LiCl (100)/CsS (010), lattice match 3 / r2SCAN+rVV10 with HSE06 band edges / valence offset (film less substrate): -3.32 eV / conduction offset (film less substrate): 1.87 eV
2L black P / r2SCAN+rVV10 / work of separation: 0.380 J/m² / shear stiffness: 16.3 GPa/nm / gap between the layers' outermost nuclei: 3.24 Å
Fm-3m CdF2(110) on F-43m CuI(110) / r2SCAN+rVV10 with HSE06 band edges / valence offset (film less substrate): -4.25 eV / conduction offset (film less substrate): -1.58 eV
interface between a-BeCaO2 and GaN / r2SCAN with hybrid band edges (remark: a learned potential made the glass; this method failed a lab check: barrier for electrons) / electron barrier: 1.31 eV
F-43m ZnSe(100) on I-4 ZnAl2Se4(100) / r2SCAN+rVV10 with HSE06 band edges / valence offset (film less substrate): 0.450 eV / conduction offset (film less substrate): -0.437 eV
V3B4 (001)/V2B3 (010) stack / r2SCAN+rVV10 / work of separation: 8.18 J/m² / shortest distance across: 2.31 Å / contact potential: -0.0496 eV
hexagonal Co (0001)/Li3Sb (111) stack / r2SCAN+rVV10 / shortest distance across: 2.34 Å / interface dipole: 2.30 eV
NaF (100)/Na4OI2 (001) stack / r2SCAN+rVV10 / work of separation: 0.225 J/m² / shortest distance across: 2.58 Å / interface dipole: -0.540 eV
hexagonal Ga2Zn3Nb9C4 [P-6m2, hexagonal] / r2SCAN meta-GGA / density: 7.57 g/cm³ / energy above competing phases: 99 meV/atom / cohesive energy: 5.91 eV/atom / states at Fermi level: 0.38 per eV per atom
CsF (100)/KTbS2 (10-14) / r2SCAN+rVV10 with HSE06 band edges (remark: 4f levels left out) / valence offset (film less substrate): -4.40 eV / conduction offset (film less substrate): -0.190 eV
Au (100)/CsGeI3 (11-20) contact / r2SCAN+rVV10 with HSE06 band edges (remark: this method failed a lab check: a barrier's change between two metals on one substrate) / electron barrier: 1.35 eV / hole barrier: -0.285 eV
CsCl (110)/NiPS3 (001) / r2SCAN+rVV10 with HSE06 band edges / valence offset (film less substrate): 0.0898 eV / conduction offset (film less substrate): 3.68 eV